PBEsol on r2SCAN geometries predicts that tin impurity atoms dissolved in cubic hafnium(IV) carbide (space group #225) (chemical potentials bounded by the elemental phases or spontaneous vacancy formation, competing compounds not considered) (remark: the same calculation in r2SCAN missed its lab check; this route is in doubt) has an activation energy for Hf-vacancy-mediated diffusion at equilibrium under Hf-rich conditions, referenced to the most stable site of 12.40 eV and an equilibrium activation energy for diffusion by the Hf vacancy mechanism, relative to its most stable site (C-rich limit) of 11.18 eV.